Simulation summary

When the band of the bend of OH bonded to Hf (the lower in wavenumber of 2 such; one mode per cell) at the reacting site after the step O-Hf(C5H5)(OH)2* + H2O → O-Hf(OH)3* + CpH (earlier: HfCp(NMe2)3 binds at O-H and loses NMe2 as HNMe2, then H2O replaces the grafted group's NMe2 with OH, releasing HNMe2 (twice)) on α-cristobalite SiO2(101) surface with 4.9 single silanol groups per nm² (lateral cell size 1.6 nm²) is calculated with rev-vdW-DF2 (remark: such values missed their lab check in r2SCAN+rVV10; the product may have lower forms), the ν̃_harm is 535 cm-1.
When the band of the Ru-O stretch of O bonded to C and Ru (one mode per cell) at the reacting site after the step CoCp(CO)2 → Co(C5H5)(CO)* + CO* on bare Ru(0001) (1.0 nm² cell) is calculated with r²SCAN+rVV10 (remark: such values missed their lab check in r2SCAN+rVV10; the product may have lower forms), the ν̃_harm is 317 cm-1 and the harmonic frequency of the deuterated isotopologue (D replacing H) is 316 cm-1.
When the band of the symmetric N-C stretch of CH3 bonded to N (one mode per cell) at the reacting site after the step N-H* + Mo(NtBu)2(NMe2)2 → N-Mo(NtBu)2(NMe2)* + HNMe2 on β-Si3N4(0001) with surface densities of 6.0 nm⁻² for NH2 and 6.0 nm⁻² for NH (lateral cell size 1.5 nm²) is calculated with PBEsol (remark: such values missed their lab check in r2SCAN+rVV10; the product may have lower forms), the ν̃_harm is 977 cm-1.
When the F_i–P_N pair in wurtzite GaN (space group P63mc) (charge -1, Cs symmetry, local vibrational mode: the 3rd highest of 9, mostly of atoms other than the defect's F, in a phonon gap) is calculated with r2SCAN (remark: its lab check passed, but had no case like this; the structure may be metastable in r2SCAN), the ν_harm is 518 cm-1.